| formula | case | functional | remark | result |
|---|---|---|---|---|
| TiSi2(C54)(001), rearranged from the bare surface, at 11.5 adsorbed F per nm² | 1.57 nm^2 surface supercell | r²SCAN+rVV10 | a rebuilt layer, which a real surface needn't reach | mean Bader charge before the modification (lifted surface Si bonded to 5 F of the added atoms) -0.68 e; mean Bader charge after the modification (lifted surface Si bonded to 5 F of the added atoms) 3.41 e |
| α-Al2O3(1-102) (initially bare) at a coverage of 0.8 HF/nm² | 1.22 nm^2 surface supercell | r²SCAN+rVV10 | - | mean Bader charge before the modification (surface Al bonded to 1 F of the added atoms) 2.58 e; mean Bader charge after the modification (surface Al bonded to 1 F of the added atoms) 2.61 e; mean length of the intact back bonds to O before the modification (surface Al bonded to 1 F of the added atoms) 1.870 Å; mean length of the intact back bonds to O after the modification (surface Al bonded to 1 F of the added atoms) 1.999 Å |
| hydroxylated monoclinic ZrO2(-111) with 4.5×10¹⁴ bridging OH/cm², after adsorbing 0.8×10¹⁴ HCl/cm² | 1.33 nm^2 surface supercell | r²SCAN+rVV10 | a rebuilt layer, which a real surface needn't reach | mean Bader charge before the modification (surface Zr bonded to 1 Cl of the added atoms) 2.67 e; mean Bader charge after the modification (surface Zr bonded to 1 Cl of the added atoms) 2.64 e; mean length of the intact back bonds to O before the modification (surface Zr bonded to 1 Cl of the added atoms) 2.177 Å; mean length of the intact back bonds to O after the modification (surface Zr bonded to 1 Cl of the added atoms) 2.154 Å |
| N-covered Mo(211) at a coverage of 12.4 N atoms/nm², starting from the clean surface | 0.97 nm^2 surface supercell | r²SCAN+rVV10 | a rebuilt layer, which a real surface needn't reach; r2SCAN+rVV10's magnetism here may be an artefact | mean Bader charge before the modification (surface Mo bonded to 3 N of the added atoms) -0.08 e; mean Bader charge after the modification (surface Mo bonded to 3 N of the added atoms) 1.15 e; mean length of the intact back bonds to Mo before the modification (surface Mo bonded to 3 N of the added atoms) 2.676 Å; mean length of the intact back bonds to Mo after the modification (surface Mo bonded to 3 N of the added atoms) 2.921 Å |
| β-phase Si3N4(10-10) with 4.5 NH2 and 4.5 NH per nm² and 3.0 HCl per nm² adsorbed on it | 1.32 nm^2 surface supercell | r²SCAN+rVV10 | - | mean Bader charge before the modification (surface N bonded to 1 H of the added atoms) -1.78 e; mean Bader charge after the modification (surface N bonded to 1 H of the added atoms) -1.68 e; mean length of the intact back bonds to Si before the modification (surface N bonded to 1 H of the added atoms) 1.721 Å; mean length of the intact back bonds to Si after the modification (surface N bonded to 1 H of the added atoms) 1.819 Å |
| fluorinated anatase-phase TiO2(001) with 4.7 nm⁻² terminal F, after adsorbing 3.1 nm⁻² of HF | 1.28 nm^2 surface supercell | r²SCAN+rVV10 | a rebuilt layer, which a real surface needn't reach | mean Bader charge before the modification (surface Ti bonded to 1 F of the added atoms) 2.34 e; mean Bader charge after the modification (surface Ti bonded to 1 F of the added atoms) 2.40 e; mean length of the intact back bonds to O before the modification (surface Ti bonded to 1 F of the added atoms) 1.920 Å; mean length of the intact back bonds to O after the modification (surface Ti bonded to 1 F of the added atoms) 1.934 Å |
| O/CoSi2(111) (Si-Co-Si trilayer termination) at 3.6 O nm⁻², from the clean surface | 1.10 nm^2 surface supercell | r²SCAN+rVV10 | a rebuilt layer, which a real surface needn't reach | mean Bader charge before the modification (surface Si bonded to 1 O of the added atoms) 0.41 e; mean Bader charge after the modification (surface Si bonded to 1 O of the added atoms) 1.16 e; mean length of the intact back bonds to Co before the modification (surface Si bonded to 1 O of the added atoms) 2.264 Å; mean length of the intact back bonds to Co after the modification (surface Si bonded to 1 O of the added atoms) 2.322 Å |
| In0.5Ga0.5As(110) + 11.0 Cl/nm² (adsorbed on the bare surface) | 1.46 nm^2 surface supercell | r²SCAN+rVV10 | a rebuilt layer, which a real surface needn't reach; the alloy is an ordered stand-in | mean Bader charge before the modification (lifted surface Ga bonded to 2 Cl of the added atoms) 0.67 e; mean Bader charge after the modification (lifted surface Ga bonded to 2 Cl of the added atoms) 1.19 e; mean length of the intact back bonds to As before the modification (lifted surface Ga bonded to 2 Cl of the added atoms) 2.431 Å; mean length of the intact back bonds to As after the modification (lifted surface Ga bonded to 2 Cl of the added atoms) 2.497 Å |
| O-covered Nb(110) at a coverage of 13.0 O atoms/nm², starting from the clean surface | 0.92 nm^2 surface supercell | r²SCAN+rVV10 | - | mean Bader charge before the modification (surface Nb bonded to 1 O of the added atoms) 0.05 e; mean Bader charge after the modification (surface Nb bonded to 1 O of the added atoms) 0.23 e; mean length of the intact back bonds to Nb before the modification (surface Nb bonded to 1 O of the added atoms) 2.844 Å; mean length of the intact back bonds to Nb after the modification (surface Nb bonded to 1 O of the added atoms) 2.918 Å |
| Ge(110) bearing one H per top Ge atom, following adsorption of 2.9 HCl per nm² | 1.36 nm^2 surface supercell | r²SCAN+rVV10 | a rebuilt layer, which a real surface needn't reach | mean Bader charge before the modification (lifted surface Ge bonded to 2 Cl of the added atoms) 0.31 e; mean Bader charge after the modification (lifted surface Ge bonded to 2 Cl of the added atoms) 1.25 e; mean length of the intact back bonds to Ge before the modification (lifted surface Ge bonded to 2 Cl of the added atoms) 2.432 Å; mean length of the intact back bonds to Ge after the modification (lifted surface Ge bonded to 2 Cl of the added atoms) 2.425 Å |
| a rearranged form of α-cristobalite SiO2(101) with NH2, after adsorbing 4.9 HCl per nm² | 1.63 nm² cell | r²SCAN+rVV10 | the surface is metastable, as it has a lower form | mean Bader charge before the modification (surface N bonded to 2 H of the added atoms) -1.61 e; mean Bader charge after the modification (surface N bonded to 2 H of the added atoms) -1.12 e |
| S/Si(100), coverage 3.4 S nm⁻², adsorbed on the clean p(2×2) buckled-dimer reconstruction | 1.18 nm^2 surface supercell | r²SCAN+rVV10 | a rebuilt layer, which a real surface needn't reach | mean Bader charge before the modification (surface Si bonded to 2 S of the added atoms) -0.01 e; mean Bader charge after the modification (surface Si bonded to 2 S of the added atoms) 1.03 e; mean length of the intact back bonds to Si before the modification (surface Si bonded to 2 S of the added atoms) 2.359 Å; mean length of the intact back bonds to Si after the modification (surface Si bonded to 2 S of the added atoms) 2.339 Å |